Relaxed structures from a DFT study of these cases:
- an O vacancy with added N near the interface of SiO2 on GaN(1-100)
- an O vacancy near the interface of SiO2 on GaN(1-100)

They can include metastable forms and reference structures, such as a clean host or a free molecule. Learned potentials proposed many of the starting structures, and made any amorphous part.

A periodic cell (Ga80H4N81O69Si35, charge +2, net moment 1 μB), relaxed in r2SCAN:
269
Lattice="12.7344 0 0 0 10.3688 0 -0.7418 0.9081 25.2844" pbc="T T T"
N 10.902 4.706 0.422
Ga 10.908 2.734 0.597
N 4.581 4.83 0.635
Ga 10.939 7.942 0.648
Ga 1.397 8.052 0.591
N 1.462 10.043 0.6
Ga 1.408 2.802 0.697
N 7.721 4.615 0.708
N 1.402 4.752 0.677
Ga 7.742 8.011 0.694
N 10.853 9.895 0.657
Ga 4.598 2.877 0.806
Ga 4.553 8.049 0.783
N 4.625 10.006 0.829
Ga 7.734 2.699 0.946
N 7.701 9.976 0.91
Ga 12.522 0.243 1.494
Ga 9.345 5.365 1.547
Ga 12.487 5.431 1.467
N 12.514 2.192 1.583
Ga 2.976 5.483 1.59
N 9.349 7.312 1.63
N 12.557 7.382 1.587
Ga 9.346 0.213 1.725
Ga 2.989 0.279 1.688
N 2.987 2.23 1.693
N 9.407 2.158 1.734
Ga 6.174 5.423 1.654
N 2.923 7.424 1.668
N 6.16 7.365 1.685
Ga 6.151 0.261 1.835
N 6.117 2.201 1.842
Ga 12.51 2.828 3.415
N 2.975 4.813 3.442
N 9.347 4.777 3.431
N 12.507 4.791 3.358
Ga 12.535 8.012 3.417
N 12.528 9.975 3.383
Ga 9.371 2.825 3.522
Ga 2.971 2.857 3.503
N 6.156 4.801 3.505
Ga 2.944 8.027 3.492
Ga 6.159 8 3.515
Ga 9.351 7.973 3.46
N 9.351 9.931 3.535
N 2.967 9.983 3.505
Ga 6.152 2.852 3.609
N 6.15 9.948 3.617
Ga 1.355 5.434 4.332
Ga 10.945 5.425 4.339
Ga 10.963 0.227 4.375
Ga 1.354 0.254 4.363
N 1.358 2.21 4.388
N 10.961 2.184 4.421
Ga 4.552 5.446 4.398
Ga 7.768 5.425 4.395
N 1.359 7.383 4.417
N 4.541 7.389 4.43
N 7.763 7.368 4.428
N 10.959 7.373 4.394
Ga 4.542 0.249 4.451
Ga 7.77 0.23 4.45
N 4.54 2.204 4.47
N 7.776 2.19 4.466
Ga 1.362 2.843 6.212
Ga 10.934 2.836 6.232
N 1.366 4.799 6.205
N 10.929 4.792 6.209
Ga 1.371 8.025 6.239
Ga 10.95 8.017 6.223
N 1.367 9.98 6.221
N 10.946 9.97 6.234
Ga 4.557 2.848 6.272
Ga 7.763 2.838 6.277
N 4.565 4.8 6.253
N 7.755 4.792 6.259
Ga 4.549 8.024 6.258
Ga 7.755 8.015 6.252
N 4.548 9.973 6.282
N 7.756 9.966 6.287
Ga 2.96 5.441 7.125
Ga 12.511 5.438 7.124
Ga -0.209 10.613 7.144
Ga 2.95 10.617 7.147
N 2.951 2.203 7.157
N 6.16 2.205 7.193
N 9.354 2.201 7.206
N 12.515 2.199 7.162
Ga 6.159 5.435 7.168
Ga 9.353 5.431 7.153
N -0.202 7.387 7.207
N 2.953 7.391 7.208
N 6.146 7.383 7.184
N 9.363 7.38 7.168
Ga 6.151 10.615 7.158
Ga 9.357 10.614 7.152
Ga -0.237 2.848 8.963
Ga 2.968 2.846 8.957
Ga 9.33 2.845 9.029
Ga 6.163 2.853 9.007
N -0.233 4.805 8.991
N 2.967 4.803 8.985
N 6.157 4.807 9.047
N 9.347 4.795 9.026
Ga -0.196 8.033 9.037
Ga 2.965 8.038 9.04
Ga 6.144 8.026 9.004
Ga 9.357 8.031 8.979
N -0.212 9.979 9.002
N 2.962 9.982 8.996
N 6.144 9.977 8.996
N 9.343 9.986 9.003
N 1.363 2.183 9.849
Ga 1.372 5.483 9.831
N 4.558 2.206 9.907
Ga 4.547 5.448 9.917
Ga 10.922 5.429 9.935
N 7.761 7.379 9.884
Ga 1.382 10.589 9.906
Ga 4.557 10.609 9.897
Ga 7.729 10.64 9.883
Ga 10.932 10.63 9.892
N 7.732 2.229 9.991
N 10.933 2.223 9.967
Ga 7.768 5.429 9.956
N 4.544 7.393 9.998
N 10.945 7.376 9.962
N 1.395 7.418 10.072
Ga 1.359 2.876 11.585
Ga 4.557 2.857 11.696
N 1.341 4.848 11.651
Ga 7.765 8.062 11.658
N 4.548 9.974 11.726
N 7.708 10.009 11.697
N 10.927 9.984 11.723
Ga 7.704 2.861 11.839
Ga 10.909 2.855 11.788
N 4.516 4.813 11.802
N 7.795 4.804 11.836
Ga 4.59 8.037 11.833
Ga 10.912 8.042 11.757
N 1.402 9.96 11.767
N 10.919 4.804 11.867
Ga 1.412 8.042 11.966
N 2.918 2.246 12.533
N -0.161 2.168 12.636
Ga -0.204 5.492 12.577
Ga 2.902 5.46 12.64
N 6.244 7.366 12.633
Ga -0.217 10.526 12.645
Ga 9.306 10.612 12.607
N 9.327 2.176 12.681
Ga 6.165 5.42 12.696
N 9.313 7.452 12.68
Ga 2.991 10.582 12.695
Ga 6.133 10.572 12.702
N 6.06 2.18 12.799
Ga 9.336 5.476 12.873
N -0.246 7.382 12.894
N 3.073 7.367 13.093
H 9.359 2.447 13.667
N 2.07 4.317 14.122
Si 2.789 2.648 14.192
O 0.684 4.277 14.217
O 6.051 9.565 14.224
O 9.141 9.82 14.211
H 3.083 10.414 14.208
Si 0.132 2.57 14.265
O 6.167 4.476 14.26
Si 6.353 7.997 14.285
Si 9.204 8.225 14.286
O -0.245 9.685 14.27
Si 5.781 2.935 14.388
Si 12.141 8.136 14.514
O 9.68 5.111 14.638
O 1.496 1.925 14.845
O 4.198 2.796 14.856
Si 3.595 7.449 14.868
O 7.816 7.628 14.907
O 5.183 7.093 14.951
O 10.607 7.822 14.963
O 11.552 2.316 15.079
O 6.455 2.091 15.552
O 2.841 6.292 15.728
O 0.199 7.4 15.697
O 3.543 8.863 15.662
O 8.344 3.593 16.243
Si 9.489 4.715 16.2
Si 11.431 2.524 16.712
O 10.833 4.003 16.806
Si 7.299 2.548 16.852
O 10.603 1.269 17.25
O 7.993 1.18 17.307
O 0.191 2.514 17.298
O 9.186 5.824 17.329
Si 0.01 7.464 17.335
Si 3.792 9.074 17.285
Si 2.716 6.285 17.386
O 0.258 9.014 17.707
O 2.654 10.168 17.654
O 1.169 6.444 17.824
O 3.57 7.569 17.873
O 5.195 9.559 17.939
O 3.293 4.927 18.009
O 11.334 7.051 17.951
O 6.491 3.19 18.086
Si 9.308 1.044 18.204
Si 9.973 6.465 18.609
Si 1.358 9.812 18.572
O 9.294 9.961 18.834
Si 0.479 2.329 18.898
O 0.728 0.771 19.206
O 8.909 7.508 19.199
O 9.36 2.23 19.309
O 1.748 3.192 19.257
Si 3.102 4.015 19.35
Si 5.883 2.657 19.503
O 4.314 2.982 19.461
Si 5.624 9.908 19.502
O 6.084 1.075 19.601
O 11.917 2.869 19.672
O 1.896 8.795 19.679
O 10.412 5.568 19.902
Si 8.588 8.928 19.86
O 6.965 9.087 19.948
Si 10.561 2.382 20.408
O 4.3 9.718 20.443
O 2.997 4.895 20.684
O 6.585 3.323 20.8
Si 2.988 8.829 20.869
O 10.848 0.914 20.968
O 3.594 7.38 21.094
O 8.186 5.362 21.186
O 5.478 5.648 21.191
Si 9.78 5.085 21.331
O 9.391 9.103 21.27
O 10.104 3.499 21.466
Si 3.913 5.894 21.541
Si 6.752 4.73 21.58
O 12.065 9.016 21.761
Si 10.701 9.915 21.816
O 2.07 9.258 22.11
O 10.376 5.767 22.707
Si 0.589 9.34 22.774
O 3.499 5.725 23.11
O 0.308 10.922 23.104
O 6.746 4.66 23.199
O 10.546 10.423 23.334
O 8.22 11.039 23.829
O 2.629 0.903 23.854
O 5.432 11.067 23.89
O 8.287 6.615 23.954
Si 9.894 6.47 24.102
O 5.634 6.8 24.111
O 0.576 8.466 24.13
Si 9.749 1.041 24.295
Si 1.096 1.313 24.262
Si 6.919 5.858 24.262
O 10.094 2.607 24.369
O 0.796 2.877 24.374
Si 4.043 6.594 24.358
O 10.467 7.927 24.372
Si 6.865 1.162 24.548
Si 4.037 1.304 24.503
O 4.092 2.899 24.549
O 3.472 8.074 24.506
H 7.04 8.717 24.471
O 6.958 2.733 24.676
H 0.692 5.988 24.991

A periodic cell (Ga80H4N81O69Si35, charge +2, net moment 1 μB), relaxed in r2SCAN:
269
Lattice="12.7344 0 0 0 10.3688 0 -0.7418 0.9081 25.2844" pbc="T T T"
N 10.892 4.707 0.41
Ga 10.908 2.731 0.582
N 4.586 4.85 0.617
Ga 10.958 7.945 0.647
Ga 1.395 8.045 0.596
N 10.854 9.891 0.647
N 1.463 10.034 0.597
Ga 1.405 2.798 0.674
N 7.717 4.616 0.694
N 1.399 4.751 0.662
Ga 4.592 2.888 0.785
Ga 7.735 8.034 0.818
Ga 4.531 8.072 0.805
N 4.619 10.018 0.829
Ga 7.734 2.703 0.93
N 7.693 9.976 0.905
Ga 12.527 0.242 1.493
Ga 9.347 5.344 1.542
Ga 12.488 5.423 1.466
N 12.51 2.192 1.567
Ga 2.97 5.481 1.586
N 9.351 7.305 1.623
N 12.554 7.376 1.591
Ga 9.363 0.221 1.722
Ga 2.978 0.289 1.688
N 2.985 2.239 1.675
N 9.403 2.158 1.722
Ga 6.17 5.412 1.655
N 2.919 7.422 1.675
N 6.154 7.368 1.69
Ga 6.132 0.279 1.839
N 6.116 2.211 1.825
N 12.504 4.788 3.347
Ga 12.511 2.826 3.409
N 2.972 4.814 3.43
N 9.348 4.778 3.419
Ga 12.537 8.012 3.422
N 12.527 9.975 3.373
Ga 9.371 2.823 3.521
Ga 2.966 2.859 3.496
N 6.153 4.804 3.496
Ga 2.935 8.03 3.5
Ga 6.148 8.009 3.546
Ga 9.354 7.983 3.489
N 9.349 9.932 3.524
N 2.964 9.986 3.498
Ga 6.149 2.854 3.606
N 6.148 9.952 3.611
Ga 1.351 5.43 4.335
Ga 10.949 5.416 4.347
Ga 10.968 0.23 4.38
Ga 1.351 0.255 4.369
N 1.357 2.209 4.376
N 7.774 2.192 4.449
N 10.961 2.184 4.411
Ga 4.543 5.442 4.4
Ga 7.769 5.42 4.393
N 1.354 7.382 4.415
N 4.535 7.389 4.426
N 7.762 7.368 4.418
N 10.958 7.369 4.386
Ga 7.769 0.237 4.455
Ga 4.532 0.255 4.457
N 4.537 2.207 4.456
Ga 1.36 2.84 6.214
Ga 10.939 2.833 6.238
N 1.361 4.795 6.191
N 4.557 4.8 6.241
N 7.761 4.789 6.237
N 10.934 4.789 6.204
Ga 1.367 8.023 6.248
Ga 10.953 8.013 6.237
N 1.365 9.978 6.213
N 10.947 9.965 6.223
Ga 4.55 2.847 6.273
Ga 7.764 2.835 6.275
Ga 4.542 8.023 6.271
Ga 7.756 8.015 6.265
N 4.543 9.972 6.275
N 7.756 9.964 6.277
N 2.947 2.201 7.149
Ga 2.946 5.437 7.132
Ga 12.517 5.429 7.147
N 6.158 2.201 7.17
N 9.354 2.197 7.188
N 12.518 2.196 7.16
Ga 6.163 5.431 7.153
Ga 9.355 5.423 7.161
N -0.203 7.381 7.203
N 2.948 7.389 7.202
N 6.146 7.381 7.168
N 9.363 7.375 7.158
Ga -0.208 10.61 7.156
Ga 2.942 10.616 7.159
Ga 6.148 10.614 7.161
Ga 9.362 10.61 7.159
Ga -0.229 2.839 8.983
Ga 2.955 2.845 8.967
Ga 6.162 2.845 8.998
Ga 9.338 2.838 9.026
N -0.223 4.796 8.998
N 2.95 4.802 8.971
N 6.168 4.798 9.001
N 9.349 4.788 9.01
Ga 6.144 8.022 9.006
Ga 9.366 8.019 8.99
N -0.209 9.97 8.993
N 2.952 9.978 8.992
N 6.142 9.972 8.986
N 9.349 9.975 8.992
Ga -0.189 8.022 9.054
Ga 2.952 8.034 9.053
N 1.368 2.187 9.874
N 4.556 2.196 9.88
N 10.931 2.204 9.948
Ga 4.554 5.45 9.864
Ga 7.765 5.411 9.949
Ga 1.367 5.463 9.899
N 7.761 7.362 9.867
Ga 1.373 10.591 9.93
Ga 4.548 10.604 9.9
Ga 7.735 10.629 9.878
Ga 10.94 10.613 9.911
N 7.734 2.217 9.963
Ga 10.928 5.417 9.959
N 4.546 7.398 9.979
N 10.949 7.37 9.954
N 1.396 7.405 10.078
Ga 1.357 2.879 11.645
Ga 4.553 2.856 11.673
N 1.365 4.843 11.728
N 4.549 4.814 11.682
Ga 7.775 8.039 11.652
N 4.534 9.971 11.726
N 7.717 9.985 11.678
N 10.942 9.959 11.728
Ga 7.711 2.836 11.823
Ga 10.927 2.85 11.781
N 7.776 4.779 11.826
N 10.911 4.797 11.82
Ga 4.587 8.037 11.834
Ga 10.947 8.01 11.775
N 1.38 9.946 11.762
Ga 1.386 8.024 11.999
N -0.172 2.154 12.627
N 2.939 2.245 12.55
Ga 2.983 5.486 12.594
N 6.246 7.343 12.618
Ga 9.321 10.589 12.602
N 6.074 2.148 12.74
N 9.33 2.152 12.653
Ga 6.139 5.39 12.668
N 9.318 7.426 12.66
Ga -0.217 10.55 12.698
Ga 2.962 10.573 12.702
Ga 6.14 10.551 12.674
Ga -0.222 5.384 12.761
Ga 9.345 5.448 12.83
N -0.248 7.334 12.907
N 3.098 7.391 13.094
H 9.364 2.424 13.639
Si 2.864 2.64 14.233
N 2.858 4.41 14.164
O 5.819 4.418 14.189
O 6.074 9.549 14.2
O 9.149 9.785 14.197
H 2.916 10.347 14.206
Si 0.014 2.749 14.26
Si 5.743 2.828 14.345
O -0.011 4.352 14.262
Si 6.372 7.979 14.267
Si 9.217 8.191 14.27
O -0.216 9.63 14.277
Si 12.153 8.09 14.521
O 9.54 5.027 14.594
O 1.456 2.195 14.836
O 4.271 2.304 14.892
Si 3.628 7.464 14.876
O 7.827 7.602 14.896
O 10.609 7.772 14.95
O 5.209 7.086 14.952
O 11.575 1.993 15.055
O 6.681 2.174 15.437
O 0.182 7.368 15.737
O 3.617 8.889 15.67
O 2.88 6.34 15.79
Si 9.381 4.737 16.176
O 7.909 4.157 16.461
Si 11.358 2.321 16.63
O 10.408 3.594 16.681
Si 7.289 2.731 16.831
O 8.264 1.506 17.134
O 0.064 2.696 17.246
O 9.587 5.926 17.242
Si 3.882 9.138 17.281
O 10.777 1.051 17.432
Si 0.106 7.567 17.364
Si 2.791 6.355 17.452
O 0.41 9.144 17.552
O 2.794 10.279 17.653
O 1.251 6.543 17.891
O 3.63 7.659 17.913
O 5.281 9.594 17.979
O 6.329 3.001 18.083
O 3.423 5.039 18.126
Si 9.353 1.083 18.211
O 11.498 7.274 18.186
Si 1.432 9.969 18.48
Si 10.124 6.546 18.632
Si 0.438 2.485 18.809
O 9.013 10.023 18.794
O 0.804 0.942 19.071
O 1.652 3.438 19.142
O 8.954 7.515 19.167
Si 3.119 3.991 19.343
O 9.389 2.232 19.354
O 4.167 2.776 19.373
Si 5.756 2.556 19.521
Si 5.631 9.84 19.578
O 11.934 2.933 19.719
O 1.831 8.967 19.658
O 6.075 1.008 19.795
Si 8.547 8.906 19.848
O 10.443 5.589 19.925
O 6.929 8.967 20.044
Si 10.599 2.389 20.425
O 4.302 9.576 20.492
O 6.379 3.403 20.765
O 3.171 4.67 20.799
Si 2.918 8.772 20.819
O 3.331 7.232 20.89
O 10.916 0.905 20.952
O 8.178 5.309 21.164
O 5.511 5.839 21.208
O 9.409 9.116 21.223
Si 9.781 5.07 21.319
O 10.121 3.493 21.497
Si 6.7 4.784 21.541
Si 3.913 5.893 21.505
O 12.056 8.971 21.777
Si 10.718 9.907 21.786
O 2.067 9.145 22.133
O 10.344 5.769 22.709
Si 0.587 9.28 22.78
O 3.538 5.81 23.095
O 0.316 10.867 23.109
O 6.692 4.704 23.177
O 10.534 10.422 23.307
O 2.63 0.89 23.844
O 8.206 10.996 23.839
O 5.429 11.05 23.893
O 8.271 6.66 23.956
Si 9.883 6.478 24.094
Si 1.092 1.288 24.25
Si 6.907 5.881 24.249
O 5.662 6.893 24.152
O 0.561 8.421 24.151
Si 9.746 1.026 24.28
O 10.063 2.595 24.36
O 0.786 2.852 24.359
Si 4.059 6.651 24.356
O 10.455 7.934 24.371
Si 6.858 1.165 24.534
Si 4.03 1.299 24.495
O 4.101 2.893 24.538
O 3.483 8.126 24.515
H 7.126 8.702 24.533
O 6.971 2.734 24.654
H 0.686 6 24.98

A periodic cell (Ga80H4N81O69Si35, charge +1), relaxed in r2SCAN:
269
Lattice="12.7344 0 0 0 10.3688 0 -0.7418 0.9081 25.2844" pbc="T T T"
N 10.899 4.713 0.414
Ga 10.907 2.74 0.597
N 4.578 4.842 0.633
Ga 10.937 7.943 0.647
Ga 1.397 8.046 0.602
N 10.856 9.897 0.644
N 1.467 10.036 0.599
Ga 1.408 2.797 0.687
N 7.719 4.619 0.708
N 1.4 4.75 0.672
Ga 7.743 8.02 0.696
Ga 4.598 2.885 0.804
Ga 4.554 8.063 0.806
N 4.627 10.016 0.831
Ga 7.736 2.703 0.943
N 7.703 9.987 0.907
Ga 12.524 0.241 1.492
Ga 9.343 5.368 1.549
Ga 12.485 5.428 1.468
N 12.514 2.191 1.575
Ga 2.972 5.482 1.595
N 9.348 7.315 1.629
N 12.552 7.379 1.587
Ga 9.351 0.215 1.723
Ga 2.989 0.282 1.691
N 2.986 2.234 1.686
N 9.408 2.16 1.73
Ga 6.173 5.428 1.658
N 2.923 7.423 1.676
N 6.164 7.371 1.69
Ga 6.153 0.269 1.838
N 6.117 2.208 1.837
Ga 12.51 2.823 3.413
N 2.973 4.809 3.44
N 9.344 4.775 3.427
N 12.504 4.786 3.352
Ga 12.532 8.007 3.421
N 12.527 9.971 3.376
Ga 9.369 2.822 3.523
Ga 2.969 2.853 3.502
N 6.154 4.801 3.503
Ga 2.942 8.024 3.502
Ga 6.16 7.999 3.524
Ga 9.35 7.971 3.465
N 9.35 9.928 3.528
N 2.967 9.981 3.502
Ga 6.151 2.852 3.609
N 6.15 9.948 3.614
Ga 1.352 5.427 4.335
Ga 10.942 5.419 4.342
Ga 1.352 0.248 4.366
Ga 10.962 0.222 4.376
N 1.357 2.203 4.381
N 10.96 2.178 4.414
Ga 4.55 5.441 4.402
Ga 7.766 5.42 4.401
N 1.355 7.378 4.415
N 4.541 7.386 4.43
N 7.763 7.364 4.429
N 10.957 7.367 4.391
Ga 4.541 0.245 4.455
Ga 7.77 0.226 4.454
N 4.538 2.2 4.463
N 7.774 2.186 4.459
Ga 1.36 2.832 6.213
Ga 10.932 2.825 6.232
N 1.362 4.788 6.196
N 4.562 4.79 6.247
N 10.925 4.781 6.201
Ga 1.368 8.014 6.245
Ga 10.949 8.006 6.228
N 1.365 9.969 6.215
N 10.944 9.959 6.226
Ga 4.553 2.838 6.273
Ga 7.759 2.828 6.278
N 7.751 4.783 6.256
Ga 4.546 8.014 6.265
Ga 7.753 8.005 6.261
N 4.545 9.963 6.278
N 7.754 9.957 6.282
N 2.948 2.189 7.148
Ga 2.955 5.428 7.129
Ga 12.507 5.423 7.128
Ga 12.523 10.599 7.147
N 6.156 2.193 7.185
N 9.35 2.188 7.195
N 12.513 2.185 7.152
Ga 6.153 5.422 7.176
Ga 9.352 5.417 7.159
N -0.204 7.373 7.203
N 2.95 7.379 7.204
N 6.143 7.371 7.183
N 9.362 7.367 7.165
Ga 2.946 10.604 7.154
Ga 6.148 10.603 7.164
Ga 9.357 10.6 7.155
Ga -0.237 2.829 8.963
Ga 2.959 2.827 8.959
Ga 6.154 2.837 9.009
Ga 9.326 2.827 9.026
N -0.237 4.784 8.978
N 2.959 4.783 8.97
N 6.147 4.791 9.043
N 9.346 4.777 9.021
Ga -0.191 8.012 9.045
Ga 2.959 8.018 9.049
Ga 6.135 8.007 9.014
Ga 9.361 8.01 8.986
N -0.215 9.958 8.991
N 2.958 9.963 8.991
N 6.14 9.958 8.992
N 9.342 9.966 8.996
N 1.357 2.158 9.839
Ga 1.367 5.461 9.843
N 4.552 2.184 9.896
N 10.925 2.196 9.946
Ga 4.526 5.425 9.93
Ga 10.928 5.403 9.947
N 7.76 7.356 9.875
Ga 1.377 10.566 9.915
Ga 4.55 10.588 9.906
Ga 7.728 10.62 9.88
Ga 10.934 10.603 9.896
N 7.727 2.209 9.979
Ga 7.762 5.406 9.952
N 4.54 7.373 9.999
N 10.948 7.353 9.957
N 1.395 7.397 10.069
Ga 1.362 2.858 11.588
N 1.34 4.821 11.629
Ga 4.527 2.832 11.695
Ga 7.767 8.039 11.652
N 4.54 9.945 11.725
N 10.931 9.946 11.717
N 7.709 9.985 11.688
Ga 7.69 2.835 11.837
Ga 10.909 2.827 11.772
N 4.488 4.792 11.789
N 7.784 4.779 11.825
Ga 10.938 8.001 11.764
N 1.389 9.918 11.755
N 10.921 4.776 11.855
Ga 4.569 8.008 11.851
Ga 1.421 8 11.991
N 2.908 2.191 12.521
N -0.183 2.13 12.601
Ga -0.18 5.401 12.64
N 6.247 7.343 12.621
Ga 9.311 10.58 12.597
N 9.32 2.145 12.66
Ga 2.863 5.376 12.735
Ga 6.137 5.398 12.667
N 9.319 7.422 12.665
Ga -0.212 10.504 12.653
Ga 2.97 10.573 12.7
Ga 6.124 10.55 12.688
N 6.054 2.155 12.782
Ga 9.339 5.446 12.847
N -0.239 7.322 12.906
N 3.085 7.346 13.123
H 9.37 2.417 13.644
Si 0.11 2.609 14.222
Si 2.73 2.747 14.165
O 0.56 4.271 14.166
N 2.119 4.37 14.248
O 6.085 4.462 14.223
O 6.1 9.546 14.212
O 9.167 9.784 14.202
H 3.004 10.283 14.188
Si 6.377 7.973 14.27
Si 9.222 8.189 14.272
O -0.249 9.634 14.265
Si 5.734 2.915 14.365
Si 12.153 8.085 14.517
O 9.676 5.05 14.61
O 1.463 1.925 14.783
O 4.169 2.718 14.818
Si 3.632 7.483 14.898
O 7.836 7.593 14.897
O 11.53 2.257 15.035
O 5.212 7.088 14.955
O 10.614 7.768 14.957
O 6.458 2.13 15.544
O 0.195 7.372 15.73
O 3.656 8.916 15.686
O 2.896 6.407 15.844
Si 9.397 4.763 16.181
O 7.988 4.014 16.307
Si 11.393 2.45 16.654
Si 7.272 2.684 16.824
O 10.516 3.766 16.808
O 8.234 1.439 17.1
O 0.14 2.698 17.224
O 10.776 1.137 17.344
O 9.403 5.959 17.261
Si 3.877 9.166 17.296
Si 0.091 7.552 17.361
Si 2.796 6.398 17.481
O 0.365 9.13 17.589
O 2.759 10.285 17.65
O 1.245 6.558 17.912
O 3.624 7.704 17.964
O 5.272 9.645 17.982
O 6.455 3.075 18.143
O 11.451 7.204 18.103
Si 9.368 1.087 18.161
O 3.423 5.081 18.156
Si 1.411 9.958 18.492
Si 10.069 6.541 18.621
Si 0.466 2.485 18.806
O 9.103 10.015 18.76
O 0.776 0.934 19.076
O 1.689 3.411 19.163
O 8.955 7.538 19.203
O 9.396 2.231 19.307
O 4.217 2.821 19.331
Si 3.142 4.011 19.35
Si 5.798 2.595 19.536
Si 5.635 9.873 19.579
O 11.927 2.955 19.658
O 1.833 8.972 19.673
O 6.082 1.039 19.79
Si 8.573 8.95 19.846
O 10.421 5.584 19.903
O 6.955 9.024 20.017
Si 10.602 2.404 20.389
O 4.311 9.586 20.493
O 6.387 3.409 20.806
O 3.178 4.666 20.813
Si 2.928 8.775 20.829
O 10.941 0.933 20.927
O 3.339 7.235 20.896
O 8.174 5.323 21.165
O 5.507 5.841 21.232
O 9.418 9.173 21.223
Si 9.775 5.081 21.317
O 10.118 3.5 21.463
Si 3.907 5.894 21.53
Si 6.703 4.795 21.571
O 12.066 9 21.769
Si 10.736 9.948 21.788
O 2.077 9.152 22.138
O 10.357 5.774 22.697
Si 0.595 9.295 22.785
O 3.495 5.806 23.104
O 0.332 10.883 23.105
O 6.705 4.688 23.191
O 10.553 10.466 23.3
O 2.639 0.895 23.848
O 8.221 11.045 23.826
O 8.278 6.616 23.946
O 5.436 11.075 23.89
Si 9.885 6.476 24.095
O 5.636 6.835 24.141
O 0.557 8.434 24.149
Si 9.751 1.052 24.285
Si 1.105 1.295 24.259
Si 6.906 5.87 24.265
O 10.088 2.619 24.366
O 0.794 2.858 24.367
Si 4.044 6.633 24.37
O 10.448 7.939 24.361
Si 6.869 1.172 24.547
Si 4.04 1.308 24.503
O 4.086 2.903 24.546
O 3.475 8.111 24.522
H 7.054 8.733 24.474
O 6.963 2.745 24.667
H 0.691 5.996 24.99
